{"formula": "CaReO3", "sg": "Pnma", "xc": "DFT-r2SCAN", "magnetization M [μB per atom]": 0.00}
{"formula": "Zr2SiN4", "sg": "Cmce", "xc": "DFT-r2SCAN", "magnetization M [μB per atom]": 0.00}
{"formula": "Ga4VO8", "sg": "C2/m", "xc": "r2SCAN+U", "remark": "the magnetic order is undecided", "magnetization M [μB per atom]": 0.08}
{"formula": "beryllium fluoride (BeF2)", "sg": "Pbcm", "xc": "rev-vdW-DF2", "magnetization M [μB per atom]": 0.00}
{"formula": "RhC2O5", "sg": "P21/c", "xc": "r2SCAN+rVV10", "magnetization M [μB per atom]": 0.00}
{"formula": "GeSiN2S", "sg": "R-3m", "xc": "r2SCAN+rVV10", "magnetization M [μB per atom]": 0.00}
{"formula": "Sb4Se5S", "sg": "P-3m1", "xc": "r2SCAN+rVV10", "magnetization M [μB per atom]": 0.00}
{"formula": "Mg2Sc2Te5", "sg": "C2/m", "xc": "DFT-r2SCAN", "magnetization M [μB per atom]": 0.00}
{"formula": "ScMn3P3", "sg": "P21/m", "xc": "r2SCAN+rVV10", "magnetization M [μB per atom]": 0.00}
{"formula": "Si6B7P7H36", "sg": "R3", "xc": "DFT-r2SCAN", "magnetization M [μB per atom]": 0.00}
{"formula": "MgV2S4", "sg": "Fd-3m", "xc": "r2SCAN+rVV10", "remark": "the magnetic order is undecided", "magnetization M [μB per atom]": 0.57}
{"formula": "MgHfZn2", "sg": "R-3m", "xc": "DFT-r2SCAN", "remark": "the magnetic order is undecided", "magnetization M [μB per atom]": 0.00}